{"formula": "ScZr2", "sg": "Cmcm, no. 63", "case": "(001) surface, terminated by ScZr2 over ScZr2", "xc": "r2SCAN meta-GGA", "vertical relaxation of surface scandium (negative towards the centre of the slab) [Å]": 0.01, "vertical relaxation of surface zirconium (negative towards the centre of the slab) [Å]": -0.12}
{"formula": "Ag2HgSiO4", "sg": "Fmm2, no. 42", "case": "(100) surface, terminated by half a layer of Ag over O", "xc": "r2SCAN meta-GGA", "vertical relaxation of surface silver (negative towards the centre of the slab) [Å]": -0.75}